Simulation summary

Calculations on In2AlGaSb3As (Amm2) with DFT (r2SCAN) yield a formation energy of -0.3 eV/atom.

With DFT (LDA), we obtain for Pd2Si (P63/mmc) a formation energy of -0.6 eV/atom. Measurements on Pd2Si (P-62m) find a formation enthalpy of -240 kJ/mol (298 K).

Calculations on MoN3Zr2 (P-3m1) with DFT-PBEsol (remark: doubtful: it includes the strain energy of another functional's geometry) yield a formation energy of -1.6 eV/atom.

With SevenNet-0 (machine-learned potential), we obtain for O6SnTiZn2 (R3) a formation energy of -2.0 eV/atom.

Calculations on O3PbZr (P4mm) with revPBE (remark: doubtful: it includes the strain energy of another functional's geometry) yield a formation energy of -2.3 eV/atom.

With DFT (r2SCAN), we obtain for Se4SnTi (I-4) a formation energy of -0.7 eV/atom.

Calculations on HfN3VZr (P3m1) with DFT-PBE (remark: doubtful) yield a formation energy of -1.5 eV/atom.

Calculations on InNiPt2 (C2/m) with PET-OMat-S (machine-learned potential) yield a formation energy of -0.2 eV/atom.